Simulation summary

Compound  System  Method  Result
the second intermediate in the aqueous cleavage of the B-N bond of B(NH2)(OH)-NHB(NH2)2 (a cluster model of boron nitride) by H3PO4  3 further explicit waters, etchant at 1 mol/L, associative path; at this point: adduct  B3LYP-D4/C-PCM  B–N distance to the leaving group 1.613 Å
second intermediate in the aqueous cleavage of the B-N bond of B(OH)2-NHBH2 (a cluster model of boron nitride) by water  3 further explicit waters, in pure water, associative path; at this point: adduct  B3LYP-D4/C-PCM  B–N distance to the leaving group 1.750 Å
gas-phase reaction BBr3 + (CH3)3CNH2 → BBr2NHC(CH3)3 + HBr  -  ωB97X-D3(BJ)  r(B–N) for the bond formed in the first product 1.38 Å; first-product Mayer bond order for the newly created B–N bond 1.54; partial atomic charge (Hirshfeld) on B in product 1 0.12 e; r_H–Br (new bond in product 2) 1.42 Å; H–Br Mayer bond order in the second product (new bond) 0.99
the second intermediate in the aqueous cleavage of the B-N bond of B(NH2)(OH)-NHB(NH2)2 (a cluster model of boron nitride) by water  3 further explicit waters, in pure water, associative path; at this point: adduct  B3LYP-D4/C-PCM  B–N distance to the leaving group 1.501 Å
third transition state in the aqueous cleavage of the B-N bond of B(NH2)2-NHB(NH2)2 (a cluster model of boron nitride) by HF2⁻  3 further explicit waters, etchant at 1 mol/L, associative path; at this point: H transfer  B3LYP-D4/C-PCM  B–N distance to the leaving group 1.600 Å; absolute value of the imaginary frequency 716 cm^-1
first intermediate in the aqueous cleavage of the B-N bond of B(NH2)2-NHB(NH2)2 (a cluster model of boron nitride) by H3PO4  3 further explicit waters, etchant at 1 mol/L, associative path; at this point: adduct  B3LYP-D4/C-PCM  B–N distance to the leaving group 1.498 Å; B–O distance to the incoming group 1.430 Å; angle between the newly formed bond and the leaving-group bond 111 degrees